Simulation summary

| Formula | Case | Theory | Remark | Isotropic component of the ¹⁷O hyperfine tensor [MHz] | Smallest-magnitude ¹⁷O A-tensor principal component [MHz] | Intermediate-magnitude principal value of the ¹⁷O hyperfine tensor [MHz] | ¹⁷O hyperfine coupling A$_{zz}$ (largest-magnitude principal value) [MHz] |
|---|---|---|---|---|---|---|---|
| a-InGaZnO (In:Ga:Zn = 2:3:1) | O atom (neighbours Zn at 1.87 Å (which has 3 O), In at 2.15 Å (5 O), In at 2.20 Å (6 O); 2.97 Å from the defect) at an O vacancy with one H 3.0 Å away (charge 0; as H on metal; the missing O was bonded to 2 Ga and 1 Zn; the metals nearest to the vacant site are Zn at 2.1 Å, In at 2.1 Å, In at 2.5 Å, Ga at 3.2 Å and Ga at 3.6 Å) | HSE06 on r²SCAN geometries | not checked against measurements; a learned potential made the glass; this form is never the stable one in HSE06 | -87.0 | -69.0 | -70.0 | -121 |
| amorphous In-Ga-Zn oxide (In:Ga:Zn = 1:1:2) | O atom (neighbours Zn at 2.15 Å (which has 4 O), In at 2.15 Å (6 O), In at 2.17 Å (6 O), In at 2.18 Å (4 O); 3.43 Å from the defect) at an O vacancy holding one H (charge 0; as H on metal; the missing O was bonded to 3 In and 1 Zn; nearest metals Zn at 1.9 Å, In at 2.0 Å, In at 2.3 Å, In at 2.6 Å and Zn at 3.7 Å) | LAK on r²SCAN geometries | not checked against measurements; a learned potential made the glass; it may ionize in a larger cell; this form is never the stable one in HSE06 | -69.2 | -59.5 | -59.7 | -88.5 |
| amorphous In-Ga-Zn oxide (In:Ga:Zn = 1:1:4) | O atom (neighbours Ga at 1.84 Å (which has 4 O), Ga at 1.85 Å (3 O), Zn at 1.95 Å (4 O); 2.91 Å from the defect) at an O vacancy with one H 2.5 Å away (charge 0; as H on metal; the missing O was bonded to 1 In, 1 Ga and 2 Zn; the metals nearest to the vacant site are Ga at 1.8 Å, Zn at 2.1 Å, In at 2.4 Å, Zn at 2.5 Å and Ga at 3.3 Å) | LAK on r²SCAN geometries | not checked against measurements; a learned potential made the glass; this form is never the stable one in HSE06 | -29.8 | -17.9 | -18.1 | -53.3 |
| amorphous InGaZnO4 of low density (5.53 g/cm³) | O atom (neighbours Ga at 2.12 Å (which has 5 O), In at 2.12 Å (6 O), In at 2.17 Å (5 O), In at 2.18 Å (4 O); 3.75 Å from the defect) at an O vacancy with one H 2.6 Å away (charge 0; as H on metal; the missing O was bonded to 4 In; the metals nearest to the vacant site are In at 2.1 Å, In at 2.2 Å, In at 2.6 Å, In at 2.7 Å and Ga at 3.6 Å) | LAK on r²SCAN geometries | not checked against measurements; a learned potential made the glass; this form is never the stable one in HSE06 | -37.7 | -27.4 | -27.6 | -58.1 |
| a-InGaZnO (In:Ga:Zn = 5:1:3) | O atom (neighbours Ga at 1.86 Å (which has 4 O), Zn at 1.97 Å (4 O), In at 2.19 Å (5 O), In at 2.35 Å (6 O); 3.06 Å from the defect) at an O vacancy with one H 2.4 Å away (charge 0; as H on metal; the missing O was bonded to 2 In, 1 Ga and 1 Zn; the metals nearest to the vacant site are In at 2.0 Å, In at 2.0 Å, In at 2.6 Å, In at 3.3 Å and Ga at 3.5 Å) | LAK on r²SCAN geometries | not checked against measurements; a learned potential made the glass; the structure isn't a minimum in HSE06; it may ionize in a larger cell; this form is never the stable one in HSE06 | -42.5 | -34.8 | -35.0 | -57.7 |
| amorphous In-Ga-Zn oxide (In:Ga:Zn = 1:3:6) | O atom (neighbours Ga at 1.85 Å (which has 4 O), Zn at 1.89 Å (2 O), Zn at 1.90 Å (4 O); 3.25 Å from the defect) at an O vacancy with one H 4.0 Å away (charge 0; as H on metal; the missing O was bonded to 1 Ga and 3 Zn; the metals nearest to the vacant site are Zn at 1.6 Å, Zn at 1.7 Å, Zn at 1.8 Å, Zn at 3.5 Å and Zn at 3.5 Å) | LAK on r²SCAN geometries | not checked against measurements; a learned potential made the glass; this form is never the stable one in HSE06 | -52.7 | -43.4 | -43.7 | -70.9 |
| amorphous InGaO_x (In/Ga = 3/1) | O atom (neighbours Ga at 1.82 Å (which has 3 O), In at 2.19 Å (6 O), In at 2.24 Å (6 O), In at 2.56 Å (6 O); 2.87 Å from the defect) at an O vacancy (charge +1; the missing O was bonded to 2 In and 1 Ga; nearest metals Ga at 1.7 Å, In at 2.3 Å, In at 2.4 Å, In at 3.1 Å and Ga at 3.5 Å) | HSE06 on r²SCAN geometries | not checked against measurements; a learned potential made the glass; this form is never the stable one in HSE06 | -32.2 | -19.5 | -19.9 | -57.2 |
| amorphous GaZnO_x (Ga/Zn = 1/2) | O atom (neighbours Ga at 1.82 Å (which has 3 O), Zn at 1.92 Å (4 O), Zn at 1.96 Å (4 O); 3.38 Å from the defect) at an O vacancy holding one H (charge 0; as H on metal; the missing O was bonded to 1 Ga and 2 Zn; nearest metals Zn at 1.7 Å, Ga at 1.9 Å, Zn at 2.3 Å, Zn at 3.2 Å and Zn at 3.4 Å) | HSE06 on r²SCAN geometries | not checked against measurements; a learned potential made the glass; it may ionize in a larger cell; this form is never the stable one in HSE06 | -53.1 | -39.7 | -40.7 | -78.9 |